DFT results

orthorhombic HfZrNb2N4 (Pmm2) ((001) in-plane biaxial strain of +2%) was studied in optB88-vdW, where its near-Fermi-level density of states (DOS, window half-width ≈ 0.2 eV) equals 0.436 states/eV per atom.

Al2NP (P-4m2) (on the lattice of Ga2NP) was studied in DFT (r2SCAN) (remark: doubtful), where its near-Fermi-level density of states (DOS, window half-width ≈ 0.2 eV) equals 0.035 states/eV per atom.